DFT results

the Er-Mn-Ni compound ErMnNi4 (F-43m, #216) was studied in r2SCAN meta-GGA (remark: 4f moments left out), where its site magnetic moment (max.) equals 4.11 μ_B, its saturation magnetization equals 0.80 T, its absolute spin polarisation at the Fermi level equals 73 % and its energy gain of the FM state over the most stable alternative spin configuration equals 28 meV per magnetic atom. Within r2SCAN+U, Mn3O2F4 (P4_2/mnm, #136) is found to have a site magnetic moment (max.) of 4.25 μ_B, a saturation magnetization of 0.00 T and an energy gain of the FM state over the most stable alternative spin configuration of -16 meV per magnetic atom. Eu2AsI (R-3m, #166) was studied in r2SCAN meta-GGA, where its site magnetic moment (max.) equals 6.85 μ_B, its saturation magnetization equals 1.22 T and its energy gain of the FM state over the most stable alternative spin configuration equals 5 meV per magnetic atom. Within r2SCAN meta-GGA, MoIrSi (molybdenum iridium silicide) (Pnma, #62) is found to have a site magnetic moment (max.) of 0.61 μ_B, a saturation magnetization of 0.00 T, an absolute spin polarisation at the Fermi level of 0.00 % and an energy gain of the FM state over the most stable alternative spin configuration of -10 meV per magnetic atom.